Calculated properties

According to r²SCAN, intermetallic Pt₄AgAu in C2/m (remark: the magnetic order is undecided) has a magnetic moment of 0.14 μB/atom.
According to r²SCAN, Hf₈PdGe₄Te₈ in R3m has a magnetic moment of 0.00 μB/atom.
At the r²SCAN+rVV10 level, Sc6AsSe5 in C2/m shows a magnetic moment of 0.00 μB/atom.
According to r²SCAN, vanadium tungsten carbide (VW₃C₄) in P6₃/mmc (remark: the magnetic order is undecided) has a magnetic moment of 0.09 μB/atom.